DFT results

r²SCAN run on Cs2Rh2CuZnAs2S2 (P-4m2) finished: bulk elastic modulus = 47 GPa